1. cubic Bi<sub>3</sub>Rh (Im-3): r²SCAN+rVV10 Rh 4d partial density of states at the Fermi level per eV per Rh atom 0.027, Bi 6s partial density of states at the Fermi level per eV per Bi atom 0.003, Bi 6p partial density of states at the Fermi level per eV per Bi atom 0.061